First-principles data

r2SCAN + SOC predicts that electrons in GaAgSiO₄ in I4̄ has a thermoelectric power at 300 K and a carrier density of 1e+18 cm⁻³ of -376 μV/K, a thermoelectric power at 300 K and a carrier density of 1e+19 cm⁻³ of -188 μV/K and a thermoelectric power at 300 K and a carrier density of 1e+20 cm⁻³ of -56 μV/K.
r2SCAN + SOC predicts that electrons in L12 Ir₃Ta (remark: The undoped crystal's own electrons and holes change the coefficient by 10 μV/K or more up to 10²¹ per cm³ at 300 K, up to 10²¹ at 600 K and up to 10²¹ at 900 K, and the second set's often at heavier doping and lower temperature too. Those values hang on the overlap, and on giving electrons and holes the same relaxation time) has a thermoelectric power at 300 K and a carrier density of 1e+18 cm⁻³ of -1 μV/K, a thermoelectric power at 300 K and a carrier density of 1e+19 cm⁻³ of -1 μV/K, a thermoelectric power at 300 K and a carrier density of 1e+20 cm⁻³ of -1 μV/K and a thermoelectric power at 300 K and a carrier density of 1e+21 cm⁻³ of -1 μV/K.
r2SCAN + SOC predicts that electrons in SnTe₂S₆ in C2/m (remark: The undoped crystal's own electrons and holes change the coefficient by 10 μV/K or more up to 10¹⁹ per cm³ at 900 K, and the second set's often at heavier doping and lower temperature too. Those values hang on the gap, and on giving electrons and holes the same relaxation time. r2SCAN usually makes a gap too narrow. HSE06 gives these bands a gap of 1.13 eV) has a thermoelectric power at 300 K and a carrier density of 1e+18 cm⁻³ of -398 μV/K, a thermoelectric power at 300 K and a carrier density of 1e+19 cm⁻³ of -213 μV/K, a thermoelectric power at 300 K and a carrier density of 1e+20 cm⁻³ of -90 μV/K and a thermoelectric power at 300 K and a carrier density of 1e+21 cm⁻³ of -39 μV/K.
HSE06 + SOC predicts that holes in anatase hafnium dioxide in I4₁/amd has a thermoelectric power at 300 K and a carrier density of 1e+18 cm⁻³ of 691 μV/K, a thermoelectric power at 300 K and a carrier density of 1e+19 cm⁻³ of 494 μV/K, a thermoelectric power at 300 K and a carrier density of 1e+20 cm⁻³ of 306 μV/K and a thermoelectric power at 300 K and a carrier density of 1e+21 cm⁻³ of 157 μV/K.
r2SCAN + SOC predicts that holes in Mg4P6N12S in I-43m (remark: The holes are so heavy that they may hop rather than move in bands, which the calculation assumes) has a thermoelectric power at 300 K and a carrier density of 1e+18 cm⁻³ of 811 μV/K, a thermoelectric power at 300 K and a carrier density of 1e+19 cm⁻³ of 613 μV/K, a thermoelectric power at 300 K and a carrier density of 1e+20 cm⁻³ of 414 μV/K and a thermoelectric power at 300 K and a carrier density of 1e+21 cm⁻³ of 216 μV/K.
r2SCAN + SOC gives holes in trizinc diborate in P1̄ a thermoelectric power at 300 K and a carrier density of 1e+18 cm⁻³ of 694 μV/K, a thermoelectric power at 300 K and a carrier density of 1e+19 cm⁻³ of 496 μV/K, a thermoelectric power at 300 K and a carrier density of 1e+20 cm⁻³ of 297 μV/K and a thermoelectric power at 300 K and a carrier density of 1e+21 cm⁻³ of 102 μV/K.
r2SCAN + SOC gives holes in In₄As₃P in Pmm2 (remark: The undoped crystal's own electrons and holes change the coefficient by 10 μV/K or more up to 10¹⁸ per cm³ at 600 K and up to 10¹⁹ at 900 K, and the second set's often at heavier doping and lower temperature too. Those values, of which some even have their sign reversed, hang on the gap, and on giving electrons and holes the same relaxation time. r2SCAN usually makes a gap too narrow. HSE06 gives these bands a gap of 0.59 eV) a thermoelectric power at 300 K and a carrier density of 1e+18 cm⁻³ of 447 μV/K, a thermoelectric power at 300 K and a carrier density of 1e+19 cm⁻³ of 259 μV/K, a thermoelectric power at 300 K and a carrier density of 1e+20 cm⁻³ of 110 μV/K and a thermoelectric power at 300 K and a carrier density of 1e+21 cm⁻³ of 40 μV/K.
HSE06 + SOC predicts that holes in potassium metaarsenite in Pbcm (remark: The holes are so heavy that they may hop rather than move in bands, which the calculation assumes) has a thermoelectric power at 300 K and a carrier density of 1e+18 cm⁻³ of 762 μV/K, a thermoelectric power at 300 K and a carrier density of 1e+19 cm⁻³ of 563 μV/K, a thermoelectric power at 300 K and a carrier density of 1e+20 cm⁻³ of 367 μV/K and a thermoelectric power at 300 K and a carrier density of 1e+21 cm⁻³ of 183 μV/K.
r2SCAN + SOC predicts that electrons in In₂BaP₂ in P2₁/m (remark: The undoped crystal's own electrons and holes change the coefficient by 10 μV/K or more up to 10¹⁸ per cm³ at 900 K, and the second set's often at heavier doping and lower temperature too. Those values hang on the gap, and on giving electrons and holes the same relaxation time. r2SCAN usually makes a gap too narrow. HSE06 gives these bands a gap of 0.96 eV) has a thermoelectric power at 300 K and a carrier density of 1e+18 cm⁻³ of -400 μV/K, a thermoelectric power at 300 K and a carrier density of 1e+19 cm⁻³ of -208 μV/K and a thermoelectric power at 300 K and a carrier density of 1e+20 cm⁻³ of -69 μV/K.
r2SCAN + SOC predicts that holes in SnPtSe₄ in C2/m (remark: The undoped crystal's own electrons and holes change the coefficient by 10 μV/K or more up to 10¹⁹ per cm³ at 900 K, and the second set's often at heavier doping and lower temperature too. Those values hang on the gap, and on giving electrons and holes the same relaxation time. r2SCAN usually makes a gap too narrow. HSE06 gives these bands a gap of 0.99 eV) has a thermoelectric power at 300 K and a carrier density of 1e+18 cm⁻³ of 413 μV/K, a thermoelectric power at 300 K and a carrier density of 1e+19 cm⁻³ of 222 μV/K, a thermoelectric power at 300 K and a carrier density of 1e+20 cm⁻³ of 75 μV/K and a thermoelectric power at 300 K and a carrier density of 1e+21 cm⁻³ of 30 μV/K.
r2SCAN + SOC gives holes in Mo₂InCuO₈ in C2/c (remark: The undoped crystal's own electrons and holes change the coefficient by 10 μV/K or more up to 10¹⁹ per cm³ at 600 K and up to 10²⁰ at 900 K, and the second set's often at heavier doping and lower temperature too. Those values, of which some even have their sign reversed, hang on the gap, and on giving electrons and holes the same relaxation time. r2SCAN usually makes a gap too narrow. HSE06 gives these bands a gap of 1.18 eV) a thermoelectric power at 300 K and a carrier density of 1e+18 cm⁻³ of 683 μV/K, a thermoelectric power at 300 K and a carrier density of 1e+19 cm⁻³ of 485 μV/K, a thermoelectric power at 300 K and a carrier density of 1e+20 cm⁻³ of 288 μV/K and a thermoelectric power at 300 K and a carrier density of 1e+21 cm⁻³ of 102 μV/K.
HSE06 + SOC predicts that electrons in YNbRh2Sb2 in Pmn21 has a thermoelectric power at 300 K and a carrier density of 1e+18 cm⁻³ of -486 μV/K, a thermoelectric power at 300 K and a carrier density of 1e+19 cm⁻³ of -293 μV/K, a thermoelectric power at 300 K and a carrier density of 1e+20 cm⁻³ of -137 μV/K and a thermoelectric power at 300 K and a carrier density of 1e+21 cm⁻³ of -53 μV/K.
r2SCAN + SOC predicts that electrons in PdTmAs in Pnma (remark: The undoped crystal's own electrons and holes change the coefficient by 10 μV/K or more up to 10¹⁹ per cm³ at 300 K, up to 10²⁰ at 600 K and up to 10²⁰ at 900 K, and the second set's often at heavier doping and lower temperature too. Those values hang on the gap, and on giving electrons and holes the same relaxation time. r2SCAN usually makes a gap too narrow. In the DFT code and without spin-orbit coupling, HSE06 gives these bands no gap) has a thermoelectric power at 300 K and a carrier density of 1e+18 cm⁻³ of -12 μV/K, a thermoelectric power at 300 K and a carrier density of 1e+19 cm⁻³ of -108 μV/K, a thermoelectric power at 300 K and a carrier density of 1e+20 cm⁻³ of -108 μV/K and a thermoelectric power at 300 K and a carrier density of 1e+21 cm⁻³ of -45 μV/K.
r2SCAN + SOC gives electrons in Mg₅CaSe₆ in C2/m a thermoelectric power at 300 K and a carrier density of 1e+18 cm⁻³ of -435 μV/K, a thermoelectric power at 300 K and a carrier density of 1e+19 cm⁻³ of -244 μV/K, a thermoelectric power at 300 K and a carrier density of 1e+20 cm⁻³ of -97 μV/K and a thermoelectric power at 300 K and a carrier density of 1e+21 cm⁻³ of -27 μV/K.
HSE06 + SOC gives electrons in Y₂CaS₄ in Pnma a thermoelectric power at 300 K and a carrier density of 1e+18 cm⁻³ of -421 μV/K, a thermoelectric power at 300 K and a carrier density of 1e+19 cm⁻³ of -229 μV/K and a thermoelectric power at 300 K and a carrier density of 1e+20 cm⁻³ of -77 μV/K.
r2SCAN + SOC predicts that electrons in CaAl2Si2-type Cd₂BaAs₂ (remark: The undoped crystal's own electrons and holes change the coefficient by 10 μV/K or more up to 10¹⁸ per cm³ at 900 K, and the second set's often at heavier doping and lower temperature too. Those values hang on the gap, and on giving electrons and holes the same relaxation time. r2SCAN usually makes a gap too narrow. HSE06 gives these bands a gap of 0.88 eV) has a thermoelectric power at 300 K and a carrier density of 1e+18 cm⁻³ of -378 μV/K, a thermoelectric power at 300 K and a carrier density of 1e+19 cm⁻³ of -187 μV/K and a thermoelectric power at 300 K and a carrier density of 1e+20 cm⁻³ of -46 μV/K.